First-principles data

crystal; case; functional; remark; binding energy at the deepest site in the host (free gas as zero, negative if bound, median across 5 cells) [eV]
amorphous SiO2; one Kr atom; PBE0-D3(BJ) on r2SCAN+rVV10 geometries; "not checked against measurements; a learned potential made the glass"; -0.31